InSb (F-43m) with O replacing 3.12% of the Sb atoms (4.5×10²⁰ cm⁻³), regular array of uncharged dopant atoms, r2SCAN+rVV10-optimized cell of the undoped host, spin-orbit effects omitted
functional: HSE06 on r2SCAN geometries
remark: not checked against measurements
calculated undoped band-gap energy Eg0: 0.323 eV

3C-SiC:Ti (F-43m, [Ti] = 3.0×10²¹ cm⁻³, 6.25% of Si sites), periodically repeated neutral dopants, lattice constants fixed at the undoped r2SCAN values, no SOC
functional: r2SCAN
remark: not checked against measurements
calculated undoped band-gap energy Eg0: 1.720 eV
calculated lowest unoccupied minus highest occupied band energy in the doped supercell over the k-point set: 1.954 eV